{"formula": "TaPt2Ag", "sg": "#123", "case": "fixed HfPt2Ag cell", "xc": "LDA", "theoretical Eg [eV]": 0.00}
{"formula": "InAlPSb", "sg": "#25", "case": "(001) in-plane biaxial strain of -3%", "xc": "HSE06", "theoretical Eg [eV]": 0.81}